Computed values

Crystal  Case  Method  Remark  Result
amorphous 5:1:6 indium-gallium-zinc oxide  36 Zn atoms, defect-free, quenched sample 3  r²SCAN  not checked against measurements; a learned potential made the glass  mean initial-state Zn 1s binding-energy shift (of the 29 bonded to 4 O, relative to the mean of all) 0.03 eV; mean initial-state Zn 1s binding-energy shift (of the 7 bonded to 5 O, relative to the mean of all) -0.13 eV
amorphous InGaZnO4 (cooled at 3 K/ps)  24 Zn atoms, defect-free, quenched sample 7  r²SCAN  not checked against measurements; a learned potential made the glass  mean initial-state Zn 1s binding-energy shift (of the 21 bonded to 4 O, relative to the mean of all) 0.04 eV; mean initial-state Zn 1s binding-energy shift (of the 3 bonded to 5 O, relative to the mean of all) -0.25 eV
amorphous In-Zn oxide (In:Zn = 1:1)  36 Zn atoms, defect-free, quenched sample 4  r²SCAN  not checked against measurements; a learned potential made the glass  mean initial-state Zn 1s binding-energy shift (of the 32 bonded to 4 O, relative to the mean of all) 0.00 eV; mean initial-state Zn 1s binding-energy shift (of the 4 bonded to 5 O, relative to the mean of all) 0.04 eV
amorphous Ga-Zn-O with Ga:Zn = 5:1  12 Zn atoms, defect-free, quenched sample 2  r²SCAN  not checked against measurements; a learned potential made the glass  mean initial-state Zn 1s binding-energy shift (of the 8 bonded to 4 O, relative to the mean of all) 0.08 eV; mean initial-state Zn 1s binding-energy shift (of the 4 bonded to 5 O, relative to the mean of all) -0.17 eV
amorphous In-Ga-Zn oxide (In:Ga:Zn = 3:1:2)  24 Zn atoms, defect-free, quenched sample 4  r²SCAN  not checked against measurements; a learned potential made the glass  mean initial-state Zn 1s binding-energy shift (of the 18 bonded to 4 O, relative to the mean of all) 0.10 eV; mean initial-state Zn 1s binding-energy shift (of the 6 bonded to 5 O, relative to the mean of all) -0.29 eV
amorphous In-Ga-Zn oxide (In:Ga:Zn = 2:2:1)  14 Zn atoms, defect-free, quenched sample 7  r²SCAN  not checked against measurements; a learned potential made the glass  mean initial-state Zn 1s binding-energy shift (of the 11 bonded to 4 O, relative to the mean of all) 0.01 eV